Simulation summary

PBE gives the neutral Te vacancy in Pt₂SSe₂Te in Cm (36-atom cell, from the pure elements) (remark: doubtful: it includes the strain energy of another functional's geometry) a defect formation energy of 1.32 eV.
MACE-MPA-0 (machine-learned potential) predicts that neutral interstitial Zr in rock salt ZrC (54-atom cell, Zr-rich) has a defect formation energy of 9.47 eV.
PBE predicts that a neutral Mo vacancy in TaMoC2 in P-6m2 (36-atom cell, from the pure elements) has a defect formation energy of 5.62 eV.
SCAN predicts that the neutral Si vacancy (site 2 of 3) in SiSn in P3m1 (24-atom cell, Si-rich) (remark: doubtful: it includes the strain energy of another functional's geometry) has a defect formation energy of 1.46 eV.